First-principles data

an adatom of aluminum on the Al–Rh-terminated (211) facet of RhAl in the CsCl structure (ideal cut) was studied in r2SCAN (remark: not checked against measurements; this ideal face wouldn't be stable in equilibrium), where its Vineyard prefactor for hopping across [01-1] equals 18 THz and its size of the imaginary frequency along the reaction coordinate at the transition state, jump across [01-1] equals 3.6 THz.

the Al vacancy on the Al/Cu-terminated (001) surface of C2/m CuAl (ideal cut, lowest-energy termination, cell with β = 125°) was studied in r2SCAN (remark: not checked against measurements; its lowest form is Cu vacancy plus Cu on Al's site; a lower path may exist; an unusually large prefactor, for which the harmonic approximation is untested), where its Vineyard prefactor for hopping across [0-10] equals 2400 THz.

Within r2SCAN, a vacant Zr site on the Al/Zr-terminated (001) facet of ZrAl (structure type CrB) (ideal cut) (remark: not checked against measurements; its lowest form is Al vacancy plus Al on Zr's site; may include the magnetism of the slab's underside; uses lower magnetic states in which it wasn't relaxed; this ideal face wouldn't be stable in equilibrium) is found to have a Vineyard prefactor for hopping along [100] of 89 THz and an absolute value of the imaginary vibrational frequency at the transition state, along [100] of 2.3 THz.

the Si vacancy on Ca/Si-terminated CrB-type CaSi(001) (ideal cut) was studied in r2SCAN (remark: not checked against measurements; may not be converged with the cell's size; uses lower magnetic states in which it wasn't relaxed; this ideal face wouldn't be stable in equilibrium), where its Vineyard prefactor for hopping along [100] equals 13 THz and its absolute value of the imaginary vibrational frequency at the transition state, along [100] equals 1.7 THz.

the Al adatom on fcc Al(210) (ideal cut) was studied in r2SCAN (remark: not checked against measurements; this ideal face wouldn't be stable in equilibrium), where its Vineyard prefactor for hopping across [001] equals 11 THz and its size of the imaginary frequency along the reaction coordinate at the transition state, jump across [001] equals 2.2 THz.

Within r2SCAN, the Si adatom on Ni/Si-terminated fluorite NiSi2(110) (ideal cut) (remark: not checked against measurements; this ideal face wouldn't be stable in equilibrium) is found to have a Vineyard prefactor for hopping across [-110] of 8.3 THz and a size of the imaginary frequency along the reaction coordinate at the transition state, jump across [-110] of 3.5 THz.

Within r2SCAN, the Rh adatom on Rh-terminated Pnma Rh2Si(100) (ideal cut, lowest-energy termination) (remark: not checked against measurements; a lower path may exist) is found to have a Vineyard prefactor for hopping across [010] of 4.2 THz and a size of the imaginary frequency along the reaction coordinate at the transition state, jump across [010] of 2.2 THz.